Computed values

At the ωB97X-D3(BJ) level, gaseous Pt(CO)3(SMe2)⁺ (doublet, cation of: tricarbonyl(dimethyl sulfide)platinum) shows a minimum center–ligand bond length r(Pt–C) of 1.982 Å, a maximum Pt–C distance (central atom to ligand) of 2.005 Å, an interatomic distance d(Pt-S) of 2.418 Å, a smallest C–Pt–C valence angle of 96 degrees, a θ_max(C–Pt–C) of 153 degrees and a smallest C–Pt–S bond angle of 89 degrees.